First-principles data

Q: What does DFT-r2SCAN give for bismuth oxide (Bi$_{8}$O$_{13}$) [P1, no. 1]?
A: The volumetric mass density is 8.91 g/cm³, the energy above the convex hull of competing phases is 28 meV atom⁻¹ and the cohesive energy of the solid is 3.84 eV atom⁻¹.

Q: What does HSEsol give for Na8Mg9Al6SiP16 [P1]?
A: The volumetric mass density is 2.21 g/cm³ and the energy above the convex hull of competing phases is -23 meV atom⁻¹.

Q: What does DFT-r2SCAN give for Na$_{2}$Ge$_{2}$O$_{5}$ [Ima2, no. 46]?
A: The volumetric mass density is 4.63 g/cm³, the energy above the convex hull of competing phases is 101 meV atom⁻¹ and the cohesive energy of the solid is 4.50 eV atom⁻¹.

Q: What does DFT-PBEsol give for intermetallic Mg$_{3}$MnBe$_{2}$Al$_{3}$ [P$\bar{6}$2m, no. 189]?
A: The volumetric mass density is 2.63 g/cm³, the energy above the convex hull of competing phases is 292 meV atom⁻¹ and the Fermi-level density of states is 0.46 per eV per atom.

Task: estimate the DFT-r2SCAN result for Sc$_{7}$Ti$_{3}$B$_{12}$N$_{3}$Cl [P3m1, no. 156].
Answer: volumetric mass density 4.11 g/cm³, energy above the convex hull of competing phases 43 meV atom⁻¹, cohesive energy of the solid 6.38 eV atom⁻¹ and Fermi-level density of states 0.26 per eV per atom

Task: estimate the DFT-r2SCAN result for lithium aluminum phosphide (Li$_{3}$AlP$_{2}$) [Cmce, no. 64].
Answer: volumetric mass density 1.86 g/cm³, energy above the convex hull of competing phases -84 meV atom⁻¹ and cohesive energy of the solid 3.39 eV atom⁻¹
Experimentally, Li3AlP2 (orthorhombic) has a density of 1.866 g/cm³ (X-ray density).

Task: estimate the r²SCAN+rVV10 result for Sb$_{4}$Se$_{3}$S$_{3}$ [P2$_{1}$/m, no. 11].
Answer: volumetric mass density 5.16 g/cm³, energy above the convex hull of competing phases 1 meV atom⁻¹ and cohesive energy of the solid 3.15 eV atom⁻¹

Task: estimate the DFT-r2SCAN result for NaTiSi$_{2}$O$_{6}$ [C2/c, no. 15].
Answer: volumetric mass density 3.38 g/cm³, energy above the convex hull of competing phases -15 meV atom⁻¹ and cohesive energy of the solid 6.17 eV atom⁻¹

Q: What does DFT-PBEsol give for uranium zirconium carbide (U$_{4}$Zr$_{5}$C$_{9}$) [I4/mmm, no. 139]?
A: The volumetric mass density is 10.20 g/cm³, the energy above the convex hull of competing phases is 28 meV atom⁻¹ and the Fermi-level density of states is 0.90 per eV per atom.

Task: estimate the r²SCAN+rVV10 result for tantalum tungsten nitride (TaWN) [P4/nmm, no. 129].
Answer: volumetric mass density 16.99 g/cm³, energy above the convex hull of competing phases 70 meV atom⁻¹, cohesive energy of the solid 8.06 eV atom⁻¹ and Fermi-level density of states 0.22 per eV per atom

Task: estimate the r²SCAN+rVV10 result for CsBa$_{3}$O(N$_{3}$)$_{2}$F$_{3}$ [C2/m, no. 12].
Answer: volumetric mass density 4.29 g/cm³, energy above the convex hull of competing phases 21 meV atom⁻¹ and cohesive energy of the solid 4.88 eV atom⁻¹

Task: estimate the r²SCAN+rVV10 result for cadmium beryllium selenide (Cd$_{3}$BeSe$_{4}$) [P$\bar{4}$3m, no. 215].
Answer: volumetric mass density 5.47 g/cm³, energy above the convex hull of competing phases 37 meV atom⁻¹ and cohesive energy of the solid 3.07 eV atom⁻¹

Q: What does DFT-r2SCAN give for barium arsenide (BaAs) [P$\bar{6}$2m, no. 189]?
A: The volumetric mass density is 4.85 g/cm³, the energy above the convex hull of competing phases is -11 meV atom⁻¹ and the cohesive energy of the solid is 3.75 eV atom⁻¹.

Task: estimate the r²SCAN+rVV10 result for full-Heusler Fe$_{2}$TaGa.
Answer: volumetric mass density 12.05 g/cm³, energy above the convex hull of competing phases 53 meV atom⁻¹ and cohesive energy of the solid 5.47 eV atom⁻¹

Q: What does r²SCAN+rVV10 give for Al$_{4}$Ge$_{3}$Sb$_{4}$SiO$_{24}$ [Pmm2, no. 25]?
A: The volumetric mass density is 5.84 g/cm³, the energy above the convex hull of competing phases is 15 meV atom⁻¹ and the cohesive energy of the solid is 5.41 eV atom⁻¹.

Q: What does DFT-r2SCAN give for Pt4B [P4/nmm]?
A: The volumetric mass density is 18.87 g/cm³, the energy above the convex hull of competing phases is 61 meV atom⁻¹, the cohesive energy of the solid is 5.91 eV atom⁻¹ and the Fermi-level density of states is 0.54 per eV per atom.

Q: What does DFT-r2SCAN give for Sr3Ru4Sn13 [Pm-3n]?
A: The volumetric mass density is 7.55 g/cm³, the energy above the convex hull of competing phases is 40 meV atom⁻¹, the cohesive energy of the solid is 3.97 eV atom⁻¹ and the Fermi-level density of states is 0.50 per eV per atom.

Task: estimate the r²SCAN+U result for MoP$_{2}$O$_{6}$ [C2/c, no. 15].
Answer: volumetric mass density 3.24 g/cm³ and energy above the convex hull of competing phases 148 meV atom⁻¹

Task: estimate the DFT-r2SCAN result for manganese rhenium oxide (MnReO$_{5}$) [P2$_{1}$/c, no. 14].
Answer: volumetric mass density 6.90 g/cm³, energy above the convex hull of competing phases 74 meV atom⁻¹ and cohesive energy of the solid 5.38 eV atom⁻¹

Q: What does DFT-r2SCAN give for magnesium hafnium nitride (MgHf$_{3}$N$_{4}$) [P6$_{3}$/mmc, no. 194]?
A: The volumetric mass density is 11.22 g/cm³, the energy above the convex hull of competing phases is 19 meV atom⁻¹, the cohesive energy of the solid is 6.80 eV atom⁻¹ and the Fermi-level density of states is 0.09 per eV per atom.

Task: estimate the DFT-r2SCAN result for calcium mercury cadmium oxide (Ca$_{2}$Hg$_{3}$CdO$_{6}$) [P6$_{3}$/mcm, no. 193].
Answer: volumetric mass density 7.27 g/cm³, energy above the convex hull of competing phases 3 meV atom⁻¹ and cohesive energy of the solid 3.53 eV atom⁻¹

Q: What does r²SCAN+rVV10 give for FeSbSe [P2$_{1}$/c, no. 14]?
A: The volumetric mass density is 7.99 g/cm³, the energy above the convex hull of competing phases is 81 meV atom⁻¹ and the cohesive energy of the solid is 3.65 eV atom⁻¹.
In experiments on it, the density is 7.65 g/cm³ (arsenopyrite type, 298 K, X-ray density).

Task: estimate the DFT-r2SCAN result for GeSi$_{2}$P$_{3}$ [P4/m, no. 83].
Answer: volumetric mass density 2.36 g/cm³, energy above the convex hull of competing phases 10 meV atom⁻¹ and cohesive energy of the solid 4.03 eV atom⁻¹

Task: estimate the r²SCAN+rVV10 result for K$_{2}$NH$_{2}$ [C2, no. 5].
Answer: volumetric mass density 1.19 g/cm³, energy above the convex hull of competing phases 46 meV atom⁻¹, cohesive energy of the solid 2.58 eV atom⁻¹ and Fermi-level density of states 0.18 per eV per atom

Task: estimate the DFT-PBEsol result for MgAl$_{2}$Si$_{10}$O$_{24}$ [P1, no. 1].
Answer: volumetric mass density 1.78 g/cm³ and energy above the convex hull of competing phases 83 meV atom⁻¹

Q: What does r²SCAN+rVV10 give for nickel titanium fluoride (NiTiF$_{8}$) [Cmm2, no. 35] (spin polarization neglected)?
A: The volumetric mass density is 3.74 g/cm³ and the cohesive energy of the solid is 4.30 eV atom⁻¹.

Q: What does r²SCAN+rVV10 give for TlAl3(BO3)4 [R32]?
A: The volumetric mass density is 4.86 g/cm³, the energy above the convex hull of competing phases is -6 meV atom⁻¹ and the cohesive energy of the solid is 6.36 eV atom⁻¹.

Task: estimate the DFT-r2SCAN result for intermetallic Ni$_{12}$Au$_{7}$Ga$_{4}$ [C2/m, no. 12].
Answer: volumetric mass density 12.22 g/cm³, energy above the convex hull of competing phases 101 meV atom⁻¹, cohesive energy of the solid 4.06 eV atom⁻¹ and Fermi-level density of states 0.54 per eV per atom

Task: estimate the DFT-r2SCAN result for magnesium scandium zirconium oxide (MgSc$_{2}$ZrO$_{6}$) [Ibca, no. 73].
Answer: volumetric mass density 4.21 g/cm³ and cohesive energy of the solid 6.86 eV atom⁻¹

Task: estimate the r²SCAN+rVV10 result for zirconium tin nitride (ZrSn$_{2}$N$_{4}$) [P4$_{1}$22, no. 91].
Answer: volumetric mass density 6.85 g/cm³ and cohesive energy of the solid 5.15 eV atom⁻¹

Q: What does DFT-r2SCAN give for thallium yttrium tungsten oxide (Tl$_{3}$Y$_{3}$WO$_{12}$) [R3, no. 146]?
A: The volumetric mass density is 7.99 g/cm³, the energy above the convex hull of competing phases is 18 meV atom⁻¹ and the cohesive energy of the solid is 5.55 eV atom⁻¹.

Task: estimate the r²SCAN+rVV10 result for OsPt$_{2}$Sb$_{2}$As$_{2}$Te$_{2}$ [Pbca, no. 61].
Answer: volumetric mass density 10.81 g/cm³, energy above the convex hull of competing phases 61 meV atom⁻¹ and cohesive energy of the solid 4.52 eV atom⁻¹